{"compound": "C2H6Cd", "space_group": "P21/c, monoclinic", "method": "HSE06+D3", "cell length a [Å]": 7.386, "lattice parameter b [Å]": 7.653, "mass density [g/cc]": 2.421, "average nearest-neighbor distance ⟨d_NN⟩ [Å]": 1.208, "cell angle beta (conventional cell) [degrees]": 119.2}
{"compound": "BaO12Sr3Zr4", "space_group": "P-42m, tetragonal", "method": "r²SCAN", "cell length a [Å]": 5.819, "length of lattice vector c [Å]": 8.387, "mass density [g/cc]": 5.596, "average nearest-neighbor distance ⟨d_NN⟩ [Å]": 2.208, "shortest bond length from Zr to its first coordination sphere [Å]": 2.081, "largest Zr–ligand distance in the first coordination shell [Å]": 2.113}